Simulation summary

[PBE0-D3(BJ)] gas-phase reaction Zr(MeCp)H3 → Zr(MeCp)H2 + H: Zr-H bond length to the leaving ligand in the reactant = 1.867 angstrom, Wiberg-Mayer bond order to the leaving group (total) = 0.85, reciprocal of the compliance constant of the bond that breaks = 149 N/m, net Bader charge on the leaving group in the reactant = -0.57 e, vertical bond dissociation energy, electronic energy only = 314 kJ mol⁻¹
[r²SCAN] θ-tantalum nitride (space group No. 187), vacant tantalum site (remark: not checked against measurements): lowest eigenvalue of the elastic dipole tensor (positive for lattice expansion) = -21.8 eV, intermediate principal elastic dipole component (sign convention: positive = expansive) = -2.4 eV, highest principal component of the elastic dipole tensor, P_max (positive for expansion of the host) = -2.4 eV
[LDA] In-doped monoclinic ZrO2 (P21/c) with In on 6.25% of cation sites and charge-compensating vacancies on 1.56% of O sites, relaxed lattice parameters and positions (zero stress), one Zr30In2O63 SQS, no configurational averaging (remark: not checked against measurements): energy relative to the polar o-phase (Pca2_1) = -35.7 meV per formula unit
[HISS + transition-state theory with a kT/h prefactor] a C dangling bond (backed by three Si) near the interface of SiO2 on the polar faces of 4H-SiC, 0.8 Å into the 4H-SiC from interface 2, the C face, (000-1), of 4H-SiC against SiO2, total charge +1, reaction: C-H → bare C + H in a nearby bond (remark: one path at one site in one model; the same calculation in HSE06 missed its lab check): log10(k_reverse [s⁻¹]) at 125 °C, incl. ZPE = 1.5, log10(k_reverse [s⁻¹]) at 400 °C, incl. ZPE = 6.4
[rev-vdW-DF2] the reaction Mo(N(CH3)2)* → Mo* + N(CH3)2* on Mo/N-terminated β-Mo2N(001): r(Mo···N) of the scissile bond in the transition structure = 2.93 angstrom, TS imaginary mode frequency with a frozen slab (absolute value) = 72 cm⁻¹, q_Bader(ads) at the TS = -0.43 e, ZPE correction to the forward barrier = -0.08 eV
[HSE06 on r2SCAN+rVV10 geometries] wurtzite AlN containing 8.33 at.% gadolinium relative to total cations, zero pressure, single Al44Gd4N48 SQS realization, uniform (no nucleation or domain walls) switching through the layered hexagonal structure (remark: not checked against measurements): energy barrier to polarisation reversal, ΔEb = 230.8 meV per formula unit
[HSE06] HfOs (space group No. 221), r2SCAN-optimized geometry: ballistic conductance per unit area across the (001) plane = 0.204 ×10¹⁵ S/m², ballistic conductance per unit area across the (110) plane = 0.208 ×10¹⁵ S/m², ballistic conductance per unit area across the (111) plane = 0.209 ×10¹⁵ S/m²
[DD-RSH-CAM] tetragonal barium titanate (space group No. 99), substitutional gallium impurity at the titanium site (remark: the perfect host is probably unstable at 0 K; a further charge may be stable; this method missed its lab check): most positive thermodynamically stable charge state = 1 e, lowest value of q among the stable charge states = -1 e